Within the study of doping limits (r2SCAN+rVV10, against HSE06's band edges), CdZnSn₂N₄ in Pc is found to have a p-type doping limit above the valence-band top of 1.42 eV and a n-type doping limit below the conduction-band bottom of -1.59 eV.
BaCaSmAgO₅ in Pmc2₁ was studied in the study of doping limits (r2SCAN, against HSE06's band edges), where its p-type doping limit above the valence-band top equals 1.01 eV.